## orthorhombic SnZrSe4 (Imm2), two-dimensional crystal, N = 2 layers
HSE06 results
computed smallest direct gap: 0.944 eV